PET-MAD-S 1.6+D3(BJ) (machine-learned potential) run on rhombohedral CsYF4 in R-3m, rhombohedral finished: shear modulus (Hill average) = 25.38 GPa, Young's modulus (Hill average) = 66.34 GPa, elastic constant C11 = 90.65 GPa, elastic constant C12 = 49.68 GPa, elastic constant C13 = 33.24 GPa, elastic constant C33 = 102.7 GPa
PET-OMAD-S (machine-learned potential) run on Li2SnWO6 in P4/m finished: elastic constant C44 = 58.63 GPa
GLLB-SC run on cubic BaZrO3 in Pm-3m, cubic, P = 8 GPa, initial space group R3m finished: calculated band gap = 6.32 eV [measured: BaZrO3 (cubic perovskite, Pm-3m) at ambient pressure: band gap 5.3 eV]
MACE-MPA-0 (machine-learned potential) run on trigonal HfZrTiSe6 in P3m1, trigonal (remark: without LO-TO splitting) finished: highest zone-center phonon = 222 cm-1
PET-OMAD-S (machine-learned potential) run on orthorhombic Ge2BiGa3Se8 in C222, orthorhombic finished: volume = 23.1 Å³/atom
SCAN run on hexagonal Zr6NiTe2 in P-62m, hexagonal finished: calculated band gap = 0.00 eV
LAK run on ScGa2AlO6 in Cm, +0.75% biaxial strain in the (100) plane finished: electron effective mass = 0.37 m_e
PBE run on thortveitite-type In2Ge2O7 finished: calculated band gap = 1.76 eV [measured: band gap 4.43 eV]